WC run on SrMg2As2 in P-3m1 (remark: doubtful: it includes the strain energy of another functional's geometry) finished: heat of formation = -1.0 eV per atom
MACE-MPA-0 (machine-learned potential) run on Sr₄AgCuO₈ in C2/m, monoclinic, (001) biaxial strain, ε_∥ = -4.5%, ε_⊥ = 0 finished: energy difference ΔE with respect to the unstrained lattice = 51.57 meV per atom, average in-plane normal stress (+ tensile, − compressive) = -14.65 GPa